Calculated properties

HSE06 on r2SCAN geometries predicts that InAs (space group F-43m) doped with 6.6×10²⁰ cm⁻³ S occupying 3.7% of the As sublattice (periodic array of neutral dopants, at the undoped r2SCAN+rVV10 lattice, no spin-orbit coupling) (remark: not checked against measurements) has a Fermi level above the conduction band edge (undoped host with as many electrons in rigid bands) of 1.391 eV and a density of states at the Fermi level (undoped host with as many electrons in rigid bands) of 3.3e+21 per eV per cm³.